DFT results

formula & space group & method & result \\
\hline
monoclinic Ba3FeSb2O6 & C2/m, No. 12 & r2SCAN+U & log-log slope of magnetic moment versus volume 0.71; K 76.7 GPa \\
orthorhombic MnSnO4 & Cmmm, No. 65 & r2SCAN+U & conduction-band effective mass 0.55 m_e \\
Hf2CoNiIr2Al2 & P-4m2 & r2SCAN meta-GGA & NN Co–Al separation 2.67 Å; NN Ir–Al separation 2.67 Å; NN Hf–Ir separation 2.68 Å; NN Hf–Ni separation 2.68 Å \\
orthorhombic Pt3In2As & Cmcm, No. 63 & r2SCAN meta-GGA & Im ε_inter at ħω = 3 eV 10; Im ε_inter at ħω = 5 eV 7.6 \\
ScThI6 & P-31m & r2SCAN+rVV10 & theoretical Eg^dir 1.05 eV; theoretical E_gap with SO coupling 0.97 eV \\
CaPdIn4 & Cmcm & r2SCAN meta-GGA & worst-axis ρ0λ 21.1 ×10⁻¹⁶ Ω m² \\
trigonal V2CS2 & P-3m1, No. 164 & r2SCAN+rVV10 & NN V–C separation 2.07 Å; NN V–S separation 2.35 Å \\
C15 PuIr2 & - & r2SCAN meta-GGA & net spin moment 0.00 Bohr magnetons per atom \\
triclinic C12H26Cl2N2O2 & P-1, No. 2 & r2SCAN+rVV10 & heat of formation -0.33 eV/atom \\
La2Mg12In7 & P-3 & r2SCAN meta-GGA & D(EF) 0.40 per eV per atom \\
Ca8Rh2Ge & Cm & r2SCAN meta-GGA & NN Ca–Rh separation 2.89 Å; NN Ca–Ge separation 3.11 Å \\
monoclinic Y5Te8 & C2/m, No. 12 & r2SCAN+rVV10 & Bader volume averaged over Y sites 16.3 Å^3; Bader volume averaged over Te sites 47.6 Å^3 \\